First-principles data

ZnInGaO4 (R3m), F on O's site, ordered model, (1 Ga + 3 Zn)-coordinated O site, charge +1, no free-carrier scattering, 1e20 defects/cm³, averaged over directions / r2SCAN + T-matrix and Boltzmann transport (remark: this method missed its lab check on dopants that give free carriers; the real, disordered material conducts heat much less well) / lattice thermal conductivity at room temperature with defect scattering from the mass difference only: 24.8 W/m·K
silanol-terminated SiO2 (α-cristobalite, (101) face) with 4.9 single ≡Si–OH sites per nm², adsorbed product of the step O-Hf(NEt2)3* → O-Hf(NEt2)(NEtCHMe)* + HNEt2 (earlier: Hf(NEt2)4 binds at O-H and loses NEt2 as HNEt2), coverage 0.61 per nm² / r2SCAN on r2SCAN+rVV10 geometries (remark: the product may have lower forms) / vacuum level (VL) shift due to the adsorbate, referenced to the adsorbate-free surface: -0.10 eV